Simulation summary

| Compound | Space group | Functional | Bulk modulus [GPa] |
|---|---|---|---|
| Na2SnS3 | Cmc21 | DFT-r2SCAN | 26 |
| FeAlTiO5 | Cmc21 | r2SCAN+U | 196 |
| Hf3Zn3C | Fd-3m | DFT-r2SCAN | 145 |
| LiMn2Al8 | P21/c | DFT-r2SCAN | 74 |
| SrV3O8 | C2/c | r2SCAN+U | 67 |
| BiAlTeO6 | P-31c | DFT-r2SCAN | 155 |
| inverse spinel FeGa2O4 | Imma | r2SCAN+U | 201 |
| alpha-manganese selenide | Fm-3m | DFT-r2SCAN | 72 |